Simulation summary

Q: What does AM05 give for a $\mathrm{Ge_{Pt}}$ center in L12 CrPt$_3$ [Pm$\bar{3}$m] (x_Ge = 16.7%)?
A: The mean density of states in a window of roughly ±0.4 eV centred on E$_F$ is 0.813 states/eV per atom, the DOS spin polarization near E$_F$ is 43.62 %, the total magnetic moment per cell is 6.553 μB and the largest local spin magnetic moment μ$_{spin}$ is 2.972 μB.

Task: estimate the r2SCAN+SOC result for Ge substituting for C (next to 4 Si) in Ta2TiSi2C5 [P3m1] (1 in 15).
Answer: mean density of states in a window of roughly ±0.4 eV centred on E$_F$ 0.279 states/eV per atom

Task: estimate the DFT-HSE06 result for a $\mathrm{Ti_{Zr}}$ center (site 3 of 3) in Zr$_5$Ru [P4/mmm] (site fraction 1/20).
Answer: mean density of states in a window of roughly ±0.4 eV centred on E$_F$ 0.844 states/eV per atom

Q: What does DFT-r2SCAN give for a neutral $\mathrm{B_{i}}$ center in Hf$_5$Ru$_6$Sn [Immm] (24 atoms per supercell)?
A: The mean density of states in a window of roughly ±0.4 eV centred on E$_F$ is 0.295 states/eV per atom.